Compound	System	Theory	Remark	Core-level Si 2p binding-energy shift (relative to the same atom without the defect) [eV]	Initial-state part of the Si 2p shift (relative to the same atom without the defect) [eV]	Final-state (screening) part of the Si 2p shift (relative to the same atom without the defect) [eV]
SiO2/Si(001) structure after nitridation	Si atom (bonded to 1 F at 1.60 Å and 3 Si at 2.34 to 2.40 Å; bonded to the added F; 1.4 Å into the Si from the interface) at a Si dangling bond (backed by three Si) with added F (charge 0; 0.6 Å into the Si from the interface) in a stack	PBEsol ΔSCF on HSE06 geometries	atoms' shifts narrowly missed their lab check; one small model of the interface; the frozen core made Si's shifts 12% too large in test molecules	0.91	0.78	0.13